DFT results

Calculations on Bi2OS2 in #129 with r²SCAN+rVV10 and r²SCAN yield a Fröhlich polaron constant α of conduction electrons of 0.833, an e⁻ polaron binding energy of 26 meV, a Fröhlich α (holes) of 0.762, a hole polaron binding energy of 24 meV, a polaron mass for holes of 0.23 m_e and a mean LO phonon frequency ω_LO of 32 meV.

Calculations on SnSbBS4 in #4 with r²SCAN+rVV10 and r²SCAN yield a Fröhlich polaron constant α of conduction electrons of 1.73, an e⁻ polaron binding energy of 36 meV, an electron polaron effective mass of 0.74 m_e, a Fröhlich α (holes) of 2.88, a hole polaron binding energy of 62 meV and a polaron mass for holes of 2.6 m_e.

With r²SCAN+rVV10 and r²SCAN, we obtain for AuBS2 in #15 a Fröhlich polaron constant α of conduction electrons of 0.287, an e⁻ polaron binding energy of 16 meV, a Fröhlich α (holes) of 0.187, a hole polaron binding energy of 10 meV, a polaron mass for holes of 0.70 m_e and a mean LO phonon frequency ω_LO of 56 meV.

With r²SCAN+rVV10 and r²SCAN, we obtain for TeSO5 in #2 a Fröhlich polaron constant α of conduction electrons of 7.90 and a mean LO phonon frequency ω_LO of 53 meV.

Calculations on ordered CdSe0.25S0.75 in #31 with r²SCAN+rVV10 and r²SCAN yield a Fröhlich polaron constant α of conduction electrons of 0.500, an e⁻ polaron binding energy of 17 meV, an electron polaron effective mass of 0.15 m_e, a Fröhlich α (holes) of 1.26, a hole polaron binding energy of 43 meV and a polaron mass for holes of 1.3 m_e.

With r²SCAN+rVV10 and r²SCAN, we obtain for C6H6CaCl2N2O in #7 a Fröhlich polaron constant α of conduction electrons of 4.85, an e⁻ polaron binding energy of 180 meV, a Fröhlich α (holes) of 9.67 and a mean LO phonon frequency ω_LO of 35 meV.

With r2SCAN, we obtain for GaP in #136 a Fröhlich polaron constant α of conduction electrons of 0.177, an e⁻ polaron binding energy of 8.5 meV, an electron polaron effective mass of 0.28 m_e, a Fröhlich α (holes) of 0.263, a hole polaron binding energy of 13 meV and a polaron mass for holes of 0.68 m_e.

With r2SCAN, we obtain for scheelite-type LuVO4 a Fröhlich polaron constant α of conduction electrons of 3.48, an e⁻ polaron binding energy of 231 meV, an electron polaron effective mass of 5.5 m_e, a Fröhlich α (holes) of 3.87, a hole polaron binding energy of 258 meV and a polaron mass for holes of 9.7 m_e.